Calculated properties

OFR2 gives HfIr2Zn (space group P4/mmm, #123) a volume per atom of 15.1 Å³/atom.

r2SCAN meta-GGA gives Sn2Cu (space group C2/c, #15) a volume per atom of 22.0 Å³/atom.

DFT-LDA predicts that BaAgSeF (space group P4/nmm, #129) has a wavenumber of the lowest-lying optical phonon at the Brillouin zone centre (negative if imaginary) of 56.85 cm⁻¹.

DFT (PBEsol) predicts that A15 V3Au has a wavenumber of the lowest-lying optical phonon at the Brillouin zone centre (negative if imaginary) of 86.06 cm⁻¹.

DFT (PBEsol) predicts that W10AgAu (space group C2/m, #12) has an avg. NN distance at the W site (14 neighbors) of 2.926 Å.

DFT-LDA predicts that Hg2Ag3 (space group C2/m, #12) has a heat of formation of -0.23 eV per atom.

MS-PBEl predicts that Pt2AgAu (space group P2/m, #10) has a volume per atom of 15.8 Å³/atom.

SCAN+rVV10 gives ZrMnZn4 (space group F-43m, #216) a D(E) averaged from about 0.2 eV below to about 0.2 eV above EF of 0.517 states/eV per atom, a DOS spin polarization near EF of -42.93 % and a largest local magnetic moment (spin contribution) of 3.310 μ_B.

r2SCAN meta-GGA predicts that elpasolite CLLC (space group Fm-3m, #225) has a heat of formation of -2.46 eV per atom.

LAK gives LaMg (space group Imma, #74) (at the lattice parameters of LaIn) a D(E) averaged from about 0.2 eV below to about 0.2 eV above EF of 0.986 states/eV per atom and a ⟨vF⟩ of 3.060 10⁵ m/s.

SevenNet-l3i5 (machine-learned potential) gives CuGeAsSe (space group R3m, #160) a volume per atom of 22.7 Å³/atom.

HSE06 hybrid DFT gives MgSr2Al7 (space group P-4m2, #115) a computed energy band gap of 0.00 eV.